Calculated properties

r2SCAN+SOC predicts that cubic NbRh$_{3}$(111) surface [No. 221] (11.1 Å thick film) has a surface energy σ of 2.53 J/m2.

hybrid DFT (HSE06) gives tetragonal MoRh(110) surface [No. 123] (5.8 Å thick film) (remark: doubtful: it includes the strain energy of another functional's geometry) a surface energy σ of 3.29 J/m2.

hybrid DFT (HSE06) gives orthorhombic Ti$_{2}$TaAl$_{3}$(010) surface [No. 65] (5.9 Å thick film) (remark: doubtful: it includes the strain energy of another functional's geometry) a surface energy σ of 1.85 J/m2.

MACE-MPA-0 (machine-learned potential) predicts that the (001) surface of Cu4Al [P21/m] (12.7 Å film) has a surface energy σ of 1.56 J/m2.

GAM predicts that tetragonal Fe$_{2}$Al(001) surface [No. 141] (22.3 Å thick film) (remark: doubtful: it includes the strain energy of another functional's geometry) has a surface energy σ of 2.40 J/m2.

PBEsol+D3(BJ) predicts that the (010) surface of lithium azide (LiN$_{3}$) (9.9 Å thick film) (remark: doubtful: it includes the strain energy of another functional's geometry) has a surface energy σ of 0.45 J/m2.

DFT (r2SCAN) gives rhombohedral Y$_{2}$PtTe(11$\bar{2}$0) surface [No. 166] (6.1 Å thick film) a surface energy σ of 1.00 J/m2.

DFT (PBEsol) predicts that hexagonal Ru$_{3}$Ni(11$\bar{2}$0) surface [No. 187] (5.3 Å thick film) has a surface energy σ of 3.47 J/m2.